DFT results

Task: estimate the PW91 result for a copper atom occupying a calcium lattice site in rhombohedral calcium lead sulfide CaPbS2 [R-3m, No. 166] (1 in 7) (remark: doubtful).
Answer: M_tot per cell 0.001 Bohr magnetons and largest on-site spin moment 0.001 Bohr magnetons

Task: estimate the LDA result for a bromine atom occupying a sulfur lattice site (site 2 of 2) in trigonal In4S2SeTe [P3m1, No. 156] (1 in 8) (remark: doubtful).
Answer: M_tot per cell 0.001 Bohr magnetons and largest on-site spin moment 0.000 Bohr magnetons

Q: What does LDA give for a neutral S vacancy in WSTe [P-6m2] (under -1.2% of biaxial strain in the (0001) plane, 24-atom cell)?
A: The M_tot per cell is 0.002 Bohr magnetons and the largest on-site spin moment is 0.001 Bohr magnetons.

Task: estimate the LDA result for a zirconium atom occupying an yttrium lattice site in tetragonal yttrium oxychloride [P4/nmm, No. 129] (1 in 8).
Answer: M_tot per cell 0.999 Bohr magnetons and largest on-site spin moment 0.556 Bohr magnetons

Task: estimate the PBE result for a neutral scandium monovacancy in hexagonal Sc2O2S (scandium oxysulfide) [P6_3/mmc, No. 194] (30-atom cell) (remark: doubtful).
Answer: M_tot per cell 0.930 Bohr magnetons

Q: What does PBEsol give for a silver atom occupying a magnesium lattice site in tetragonal MgCr2O4 (magnesium chromite) [I4_1/amd, No. 141] (1 in 4) (remark: doubtful)?
A: The M_tot per cell is 0.000 Bohr magnetons and the largest on-site spin moment is 2.218 Bohr magnetons.

Task: estimate the PBE+D3 result for Sn substituting for Bi in InBiC3N6 [R3c] (1 in 4).
Answer: M_tot per cell 1 Bohr magnetons and largest on-site spin moment 0.266 Bohr magnetons

Q: What does PBE+D3(BJ) give for a neutral Al vacancy in α-NaAlO2 [R-3m] (under +1.2% of biaxial strain in the (0001) plane (on the ordered crystal's own axes), 28-atom cell)?
A: The M_tot per cell is 3 Bohr magnetons and the largest on-site spin moment is 0.451 Bohr magnetons.

Task: estimate the PBE result for a neutral manganese monovacancy in cubic indium manganese oxide In2Mn2O7 [Fd-3m, No. 227] (44-atom cell).
Answer: M_tot per cell 17 Bohr magnetons and largest on-site spin moment 2.759 Bohr magnetons

Task: estimate the vdW-DF-cx result for a neutral hafnium monovacancy in zinc-blende hafnium carbide (32-atom cell).
Answer: M_tot per cell 2.049 Bohr magnetons and largest on-site spin moment 0.315 Bohr magnetons

Task: estimate the r2SCAN result for a neutral titanium monovacancy in rutile titanium dioxide (48-atom cell).
Answer: M_tot per cell 2 Bohr magnetons and largest on-site spin moment 1.030 Bohr magnetons

Q: What does PBE give for a phosphorus atom occupying a selenium lattice site (next to 3 Sb) in a sheet of InSbSe3 (8.33% P) (remark: doubtful: the moment doesn't fit the electron count, so bands are partly filled on this k-mesh)?
A: The M_tot per cell is 0.572 Bohr magnetons and the largest on-site spin moment is 0.065 Bohr magnetons.

Task: estimate the PBEsol result for a lanthanum atom occupying a barium lattice site (20-fold site) in β-K2SO4-type barium orthosilicate (1 in 8).
Answer: M_tot per cell 1 Bohr magnetons

Q: What does PBE give for a neutral silicon monovacancy (site 1 of 2) in tetragonal HfO8Si2Zr [I-4m2, No. 119] (36-atom cell)?
A: The M_tot per cell is 4 Bohr magnetons and the largest on-site spin moment is 0.710 Bohr magnetons.

Q: What does PBEsol give for an antimony atom occupying a chromium lattice site in a sheet of chromium manganese oxide CrMn2O6 (1 in 4)?
A: The M_tot per cell is 31 Bohr magnetons and the largest on-site spin moment is 2.881 Bohr magnetons.

Task: estimate the LDA result for a copper atom occupying a zinc lattice site in tetragonal ordered Mg0.5Zn0.5O [P4/mmm, No. 123] (under -1.5% of biaxial strain in the (001) plane, 1 in 8).
Answer: M_tot per cell 1 Bohr magnetons and largest on-site spin moment 0.544 Bohr magnetons

Task: estimate the PBEsol+U result for N substituting for O (site 2 of 6) in Pb3ZrTi2O9 [Pmm2] (5.56% N) (remark: doubtful: the moment doesn't fit the electron count, so bands are partly filled on this k-mesh).
Answer: M_tot per cell 0.812 Bohr magnetons and largest on-site spin moment 0.511 Bohr magnetons

Q: What does PBEsol+D3(BJ) give for an antimony atom occupying a tellurium lattice site (site 2 of 3) in trigonal ordered CdSe0.25Te0.75 [P3m1, No. 156] (16.7% Sb) (remark: doubtful)?
A: The M_tot per cell is 0.114 Bohr magnetons and the largest on-site spin moment is 0.034 Bohr magnetons.

Task: estimate the revPBE+D3(BJ) result for a neutral As vacancy in NaZnAs [P4/nmm] (24-atom cell) (remark: doubtful).
Answer: M_tot per cell 0.000 Bohr magnetons and largest on-site spin moment 0.000 Bohr magnetons

Task: estimate the PBE result for a copper atom occupying a zinc lattice site in trigonal magnesium zinc oxide Mg2ZnO3 [P-3m1, No. 164] (1 in 4).
Answer: M_tot per cell 1 Bohr magnetons and largest on-site spin moment 0.621 Bohr magnetons

Task: estimate the PBE result for Mo substituting for In (site 2 of 2) in ScIn2GaO6 [R3] (1 in 8).
Answer: M_tot per cell 2.929 Bohr magnetons

Task: estimate the r2SCAN result for a lead atom occupying a scandium lattice site in rhombohedral gold scandium oxide AuScO2 [R-3m, No. 166] (1 in 7) (remark: doubtful).
Answer: M_tot per cell 0.998 Bohr magnetons

Q: What does rVV10 give for Te substituting for I in TlI [Cmcm] (1 in 12) (remark: doubtful)?
A: The M_tot per cell is 0.250 Bohr magnetons and the largest on-site spin moment is 0.085 Bohr magnetons.

Task: estimate the HSE06 result for P substituting for Si (site 3 of 3) in GeSi3 [P-6m2] (16.7% P) (remark: doubtful).
Answer: M_tot per cell 0.040 Bohr magnetons and largest on-site spin moment 0.010 Bohr magnetons